r2SCAN predicts that ordered LiGe0.5Si0.5O2 (No. 8) has an E_f of -2.26 eV per atom.
r2SCAN+U gives RbSrCo2O4 (No. 82) a wavenumber of the softest optical mode at Γ across the two spin configurations of 93 cm⁻¹ and a spin-phonon shift Δω_s-ph at q = 0 of 206 cm⁻¹.
r2SCAN gives Ag2HgBr4 (No. 82) a volume per atom of 31.8 Å3/atom.
r2SCAN+rVV10 predicts that TlC2O2 (No. 12) has a static dielectric constant ε_0 of 14.0.